DFT results

Formula, Space group, System, Method, Result
ytterbium dialuminide, Fd-3m, "neutral Al vacancy (VAl), 24-atom cell, Yb-rich", GGA-PBEsol, formation energy 1.11 eV
LaZnHfAs3, P21/m, "neutral Zn interstitial, 24-atom cell, from the pure elements", GGA-PBEsol, formation energy 0.61 eV
FeTaB4(11-20), P6/mmm, 7.7 Å film, r2SCAN+rVV10, magnetic moment 0.32 μB/atom
Al2Cu4HfCa, P-6m2, "neutral Hf vacancy (VHf), 32-atom cell, from the pure elements", PET-OMat-S (machine-learned potential), formation energy 2.05 eV
Al5Co6Ge(010), Cmmm, 18.0 Å film, GGA-PBEsol, magnetic moment 0.00 μB/atom
PdBa6N, C2/m, -, r2SCAN meta-GGA, lattice constant a 7.663 Å; lattice constant b 13.64 Å; lattice constant c 7.528 Å
W6TaNb2, C2/m, -, GGA-PBEsol, formation energy -0.07 eV/atom
niobium oxydibromide, P-1, -, rev-vdW-DF2, volume 22.9 Å³/atom